Q: What does RPBE give for O solute at the fcc Cu Σ3 (112)[1$\bar{1}$0] STGB (boundary loaded with 1.6 solute atoms per nm²) (remark: the same calculation in r2SCAN missed its lab check)?
A: The minimum segregation energy over all sites, relative to the most stable bulk Cu site (negative if bound) is -0.66 eV.